First-principles data

Task: estimate the optB88-vdW//rev-vdW-DF2 result for SiHF₂(a) → SiF₂(a) + H(a) on the Mo(110) facet (remark: not checked against measurements).
Answer: reaction energy (each species adsorbed separately) -0.09 eV

Q: What does optB88-vdW//rev-vdW-DF2 give for the dissociation step *CH₂C(C)CCHCHC → *CCHCHC + *CH₂CC on the (0001) facet of Ru (remark: not checked against measurements)?
A: The reaction energy (each species adsorbed separately) is -0.29 eV.